Computed values

- ferroelectric orthorhombic HfO₂, complex of an Al atom occupying a Hf lattice site and the O vacancy: hybrid DFT (HSE06) (remark: the host may rearrange around Al_Hf(+1)) association energy (energy released on pairing) for Fermi level at the host's own trapped hole's level 0.69 eV